First-principles data

- amorphous InGaZnO4 of low density (4.75 g/cm³), O atom (bonded to 2 Ga; to 2 Ga and 1 Zn without the defect; 2.41 Å from the defect) at an O vacancy holding one H (charge -1; as H on metal; the missing O was bonded to 1 In, 2 Ga and 1 Zn; nearest metals Ga at 1.9 Å, Ga at 2.2 Å, In at 2.3 Å, Ga at 2.9 Å and Zn at 3.0 Å): LAK on r2SCAN geometries (remark: such values missed their lab check; a learned potential made the glass; metals trap two of the electrons, and in HSE06 such forms are almost never as stable as charge +1) oxygen-17 quadrupolar coupling C_Q -5.24 MHz